Simulation summary

A neutral Hf vacancy in Ti5Hf2C2N5 (C2/m) (42-atom cell) was studied in r²SCAN, where its near-Fermi-level density of states (DOS, window half-width ≈ 0.4 eV) equals 0.291 states/eV per atom.

Within r²SCAN, nitrogen replacing carbon (site 2 of 2) in Ti4C3S (No. 194) (doped with 16.7% nitrogen) is found to have a near-Fermi-level density of states (DOS, window half-width ≈ 0.4 eV) of 0.353 states/eV per atom.

Al2Sc3Lu3N (No. 42) was studied in HSE06, where its near-Fermi-level density of states (DOS, window half-width ≈ 0.4 eV) equals 0.679 states/eV per atom and its enthalpy of mixing ΔH_mix from the Fm-3m end members Sc6Al2N and Lu6Al2N equals 10.94 meV/atom.

Indium replacing zinc (5-fold site) in Zn3PtBa (No. 107) (site fraction 1/15) was studied in mBEEF, where its near-Fermi-level density of states (DOS, window half-width ≈ 0.4 eV) equals 0.485 states/eV per atom.

Within r²SCAN, niobium replacing titanium (next to 2 As and 10 Ti) in Ti3As (No. 82) (site fraction 1/24) is found to have a near-Fermi-level density of states (DOS, window half-width ≈ 0.4 eV) of 0.776 states/eV per atom.

Within PBEsol, silver replacing bismuth in BiZr6Sb (No. 200) (site fraction 1/4) is found to have a near-Fermi-level density of states (DOS, window half-width ≈ 0.4 eV) of 1.263 states/eV per atom.

Within PBEsol, a neutral carbon vacancy (next to 1 Cr and 5 Ti) in Ti3CrC2N2 (No. 99) (32 atoms/cell) is found to have a near-Fermi-level density of states (DOS, window half-width ≈ 0.4 eV) of 0.383 states/eV per atom, a spin polarisation near the Fermi level of -1.53 %, a cell spin magnetic moment of 0.695 μ_B and a maximum site-projected spin moment of 1.888 μ_B.

Lithium replacing silver in Ag3Pd (No. 194) (site fraction 1/18) was studied in r2SCAN+SOC, where its near-Fermi-level density of states (DOS, window half-width ≈ 0.4 eV) equals 0.265 states/eV per atom.

Within r²SCAN, oxygen replacing carbon in beta-Mn-type Al2Mo3C (site fraction 1/4) is found to have a near-Fermi-level density of states (DOS, window half-width ≈ 0.4 eV) of 0.647 states/eV per atom.

MoTaSe4 (No. 51) was studied in r²SCAN, where its near-Fermi-level density of states (DOS, window half-width ≈ 0.4 eV) equals 0.513 states/eV per atom.

Silicon replacing arsenic in ZnY8As3Te4 (No. 166) (site fraction 1/6) was studied in r²SCAN, where its near-Fermi-level density of states (DOS, window half-width ≈ 0.4 eV) equals 0.401 states/eV per atom.

Ga2AlZr6N3 (No. 12) was studied in PBEsol, where its near-Fermi-level density of states (DOS, window half-width ≈ 0.4 eV) equals 0.375 states/eV per atom, its isotropic shear modulus μ (Hill approximation) equals 84.20 GPa, its isotropic Young's modulus in the Voigt–Reuss–Hill (VRH) scheme equals 212.9 GPa, its highest phonon frequency at q = 0 for the cell used in the calculation equals 529.1 1/cm, its enthalpy of mixing ΔH_mix from the R-3m end members Zr2GaN and Zr2AlN equals 3.704 meV/atom and its Voigt-Reuss-Hill Poisson ratio ν_VRH equals 0.264.

Within LDA, MgY3N (Pm-3m) is found to have a near-Fermi-level density of states (DOS, window half-width ≈ 0.4 eV) of 0.920 states/eV per atom.

L12 Co3Ti was studied in WC, where its near-Fermi-level density of states (DOS, window half-width ≈ 0.4 eV) equals 1.295 states/eV per atom, its spin polarisation near the Fermi level equals -41.01 % and its maximum site-projected spin moment equals 0.892 μ_B.

Within r²SCAN, palladium replacing niobium in A15 Nb3Si (site fraction 1/24) is found to have a near-Fermi-level density of states (DOS, window half-width ≈ 0.4 eV) of 0.836 states/eV per atom.

Within LDA, oxygen replacing boron in nickel monoboride (No. 63) (site fraction 1/12) is found to have a near-Fermi-level density of states (DOS, window half-width ≈ 0.4 eV) of 0.392 states/eV per atom.

Within PBEsol, a neutral palladium vacancy (site 3 of 5) in GaPd14V (No. 123) (32 atoms/cell) is found to have a near-Fermi-level density of states (DOS, window half-width ≈ 0.4 eV) of 1.167 states/eV per atom, a spin polarisation near the Fermi level of 7.66 %, a cell spin magnetic moment of 1.357 μ_B and a maximum site-projected spin moment of 0.691 μ_B.

A neutral H interstitial in NbSi (P213) (32-atom cell) was studied in PBEsol, where its near-Fermi-level density of states (DOS, window half-width ≈ 0.4 eV) equals 0.463 states/eV per atom.

Ge3SiC (No. 8) was studied in HSE06, where its near-Fermi-level density of states (DOS, window half-width ≈ 0.4 eV) equals 0.019 states/eV per atom.

Within r²SCAN, a neutral palladium vacancy (site 1 of 4) in In2Pd9La (No. 123) (24 atoms/cell) is found to have a near-Fermi-level density of states (DOS, window half-width ≈ 0.4 eV) of 0.594 states/eV per atom.

Chromium replacing vanadium in RuMoV (No. 129) (site fraction 1/8) was studied in r2SCAN+rVV10, where its near-Fermi-level density of states (DOS, window half-width ≈ 0.4 eV) equals 0.738 states/eV per atom.

Within r2SCAN+SOC, platinum replacing silver in Al2AgSc2 (No. 127) (site fraction 1/6) is found to have a near-Fermi-level density of states (DOS, window half-width ≈ 0.4 eV) of 0.655 states/eV per atom.

SnZn8Au6 (No. 148) was studied in LDA, where its near-Fermi-level density of states (DOS, window half-width ≈ 0.4 eV) equals 0.256 states/eV per atom.

CaPdGa2Si (C2) was studied in r2SCAN+SOC, where its near-Fermi-level density of states (DOS, window half-width ≈ 0.4 eV) equals 0.288 states/eV per atom.

Ga substituting for Pt in Ti2RhPtCu2Al2 (P-4m2) (1 in 4) was studied in vdW-DF-C09, where its near-Fermi-level density of states (DOS, window half-width ≈ 0.4 eV) equals 0.509 states/eV per atom.

Within PBEsol, a substitutional arsenic impurity in chromium metal (No. 229) (site fraction 1/32) is found to have a near-Fermi-level density of states (DOS, window half-width ≈ 0.4 eV) of 0.751 states/eV per atom.

Within BEEF-vdW, Sn substituting for Zr in Hf3ZrO (R-3m) (1 in 7) is found to have a near-Fermi-level density of states (DOS, window half-width ≈ 0.4 eV) of 0.779 states/eV per atom.

Copper replacing magnesium (site 1 of 4) in LaMg8Ca3 (No. 160) (site fraction 1/32) was studied in PBEsol, where its near-Fermi-level density of states (DOS, window half-width ≈ 0.4 eV) equals 0.748 states/eV per atom.

Mo5Ta4 (No. 139) was studied in HISS, where its near-Fermi-level density of states (DOS, window half-width ≈ 0.4 eV) equals 0.531 states/eV per atom.

Fe11Si5 (Pm-3m) was studied in optB88-vdW, where its near-Fermi-level density of states (DOS, window half-width ≈ 0.4 eV) equals 0.775 states/eV per atom, its spin polarisation near the Fermi level equals 38.88 % and its maximum site-projected spin moment equals 2.508 μ_B.

PbSnNi4Yb2 (No. 123) was studied in HISS (remark: doubtful), where its near-Fermi-level density of states (DOS, window half-width ≈ 0.4 eV) equals 0.488 states/eV per atom.

Within HSE12s, a neutral Sb-on-As antisite (site 3 of 3) in In4Ga2As3Sb3 (Pm) (24-atom cell) is found to have a near-Fermi-level density of states (DOS, window half-width ≈ 0.4 eV) of 0.039 states/eV per atom.